First-principles data

We ran GGA-PBE on TaPdSi (tantalum palladium silicide) [No. 62] and found that its density is 11.48 g cm⁻³, its energy above the lowest-energy combination of other phases is 27 meV/atom, its cohesion energy is 6.08 eV per atom and its density of states at the Fermi level is 0.56 per eV per atom.

We ran r²SCAN+rVV10 on Cu2Cd3Se4 (copper cadmium selenide) [No. 111] and found that its net magnetization is 0.00 Bohr magnetons per atom.

We ran r²SCAN on N6Sr [No. 227] and found that its theoretical Eg is 4.82 eV.

When Th2Pa2U intermetallic [No. 12] is calculated with GGA-PBE, the maximum local magnetic moment is 1.69 Bohr magnetons, the saturation magnetic polarisation Js is 0.00 T, the abs((N_↑ − N_↓)/(N_↑ + N_↓)) at EF is 0.0 % and the E(lowest non-FM order) − E(FM) is -15 meV per magnetic atom.

When Hg2As3Cl [C2/c] is calculated with r²SCAN, the net magnetization is 0.00 Bohr magnetons per atom.

We ran r²SCAN+rVV10 on 2H-TaTe2 and found that its abs((N_↑ − N_↓)/(N_↑ + N_↓)) at EF is 16 %.

When Na2Se4SiZn [No. 82] is calculated with HSE, the theoretical Eg is 3.26 eV.

When NiWO4 (nickel tungsten oxide) [No. 14] is calculated with r²SCAN+U, the ΔHf is -1.85 eV per atom. When NiWO4 (P2/c) is measured, the formation enthalpy is -270.9 kcal/mol, or -1.958 eV/atom (298 K).

We ran r²SCAN+D4 on SbONCl8 [C2] and found that its ΔHf is -0.47 eV per atom.

We ran GGA-PBE on La4Ir3 [I-43d] and found that its ΔHf is -0.67 eV per atom.

When Li2V2O5 (lithium vanadium oxide) [No. 12] is calculated with r²SCAN, the density is 3.82 g cm⁻³, the energy above the lowest-energy combination of other phases is 77 meV/atom, the cohesion energy is 5.49 eV per atom and the density of states at the Fermi level is 0.22 per eV per atom.

When CoVCl6 (cobalt vanadium chloride) [No. 5] is calculated with r²SCAN+U, the ΔHf is -1.15 eV per atom.

We ran r²SCAN+U on KMn2F6 (potassium manganese fluoride) [No. 8] and found that its ΔHf is -2.92 eV per atom.

When PdAu2O4 [I41/a] is calculated with r²SCAN+rVV10, the average volume per atom is 15.4 Å³ per atom.

We ran an optimally tuned hybrid with spin-orbit coupling on BaHPO4·H2O [P1] and found that its theoretical Eg is 9.02 eV.

When Ba2ClFO [No. 67] is calculated with r²SCAN+rVV10, the incompressibility is 28 GPa.

We ran r²SCAN+rVV10 on CoTeBr [C2/m] and found that its theoretical Eg is 0.79 eV.

When S4SiV2 [No. 227] is calculated with r²SCAN, the theoretical min. direct gap is 0.72 eV.

When AgWF8 [P21] is calculated with r²SCAN+U, the average volume per atom is 14.1 Å³ per atom.

We ran r²SCAN+rVV10 on Rb2TiNbSe6 (rubidium titanium niobium selenide) [No. 8] and found that its density is 4.72 g cm⁻³, its cohesion energy is 4.12 eV per atom and its density of states at the Fermi level is 0.41 per eV per atom.

When K2CoMnF6 (potassium cobalt manganese fluoride) [No. 225] is calculated with r²SCAN, the average volume per atom is 13.9 Å³ per atom.

We ran HSEsol on CsKS (cesium potassium sulfide) [No. 129] and found that its average volume per atom is 34.6 Å³ per atom.

We ran PET-MAD, harmonic (on a structure that the potential relaxed and DFT didn't) on RbTlNi3S4 (rubidium thallium nickel sulfide) [No. 42] (element: Ni) and found that its MLIP-predicted lowest ω_opt(Γ) (< 0 if imaginary) is 42 cm-1, its maximum phonon frequency at Γ from a machine-learned interatomic potential (no NAC) is 376 cm-1, its lowest phonon frequency at cell-doubling wavevectors from a machine-learning potential (negative if imaginary) is 12 cm-1, its imaginary soft-mode frequency from an ML potential (most negative value, 0 if none) is 0 cm-1, its phonon ω_max (MLIP) is 376 cm-1 and its mean phonon frequency ⟨ω⟩ (MLIP) is 190 cm-1.

We ran a fit to the RPA's screening (on r²SCAN's bands) on BaAgP (barium silver phosphide) [No. 194] and found that its range-separation parameter of the model dielectric function is 1.25 Å⁻¹.